Calculated properties

## the gas-phase reaction Zn(iPr-amd)(C2H5) → ZnH(iPr-amd) + C2H4, iPr-amd: N,N'-diisopropylacetamidinate
rev-vdW-DF2//PBE0-D3(BJ) results
remark: not checked against measurements
Δ_rH(298 K): 94.3 kJ/mol

## the aqueous cleavage of the Si-O bond of Si(OH)3-OPO(OH)2 (a cluster model of phosphosilicate glass) by HF with H3O⁺, 3 further explicit waters, etchant at 1 mol/L, its parts already together, associative path
ωB97M-V/C-PCM//B3LYP-D4 results
remark: this method missed its lab check
Gibbs free energy barrier at 25 °C (largest rise from the reactants or any preceding minimum): 40.1 kJ/mol
common logarithm of the transition-state theory (TST) rate per bond per second with 1 molar pre-associated etchant at 25 °C: 5.8

## dissociative electron attachment to gas-phase CFBrI yielding I⁻ and CFBr
CCSD(T)//ωB97X-D3(BJ) results
remark: not checked against measurements
0 K thermochemical threshold energy: -1.73 eV

## Ti substituted at the Cu position in non-crystalline Cu50Ta50, mean of the per-site values
r²SCAN results
remark: not checked against measurements; a learned potential made the glass; only 1 site gave a value; sites were chosen for an easy hop of the host's atom
ΔE‡ for the hop into a neighboring Cu vacancy: 0.60 eV